Calculated properties

1. the second transition state in the aqueous cleavage of the In-As bond of InCl2(H2O)-AsH2 (a cluster model of InAs) by OH⁻, 3 further explicit waters, etchant at 1 mol/L, hydrolysis; at this point: In-As breaks: B3LYP-D4/C-PCM magnitude of the imaginary frequency 45 cm-1
2. TS of the addition channel leading to V(BCl₂O)Cl₄ in the gas-phase reaction of VOCl₃ with BCl₃, singlet path, step 2 of 2: ωB97X-D3(BJ) magnitude of the imaginary frequency 206 cm-1, total Hirshfeld charge on the first reactant's atoms 0.03 e